Computed values

slab model of the orthorhombic Pca21 ZrO2 (100) surface (free-standing, 6 cation layers), c-axis polarization, (1×2) surface cell, unpassivated, 1 Ce on Zr sites in a 51 Å² cell, dopants in the second cation layer by r2SCAN+rVV10 (remark: this method missed its lab check; the doped film is only metastable with the dopants in the middle) => Ce segregation energy from the middle of the slab, negative values favourable -0.063 eV per Ce